DFT results

crystal, space group, method, remark, magnetic moment [μ_B/atom]
SnHfO3, #148, r²SCAN, -, 0.00
Sc2NiO4, #91, r2SCAN+U, -, 0.00
AlCo4La2, #187, r²SCAN, the magnetic order is undecided, 0.00
MnFe, P4/nmm, r²SCAN, -, 0.00
GaFe5Zn5GeS16, #1, r²SCAN, the magnetic order is undecided, 0.18
WSiO3, #51, r2SCAN+U, -, 0.00
P4S10, #146, r2SCAN+D4, -, 0.00
VTe3, #63, r2SCAN+rVV10, -, 0.00
Zn3Ti2Si, #55, r²SCAN, -, 0.00
Ga3CuP2S2, #115, r2SCAN+rVV10, -, 0.00
AsTeBr, F-43m, r2SCAN+rVV10, -, 0.00
LiInF4, I41/a, r²SCAN, -, 0.00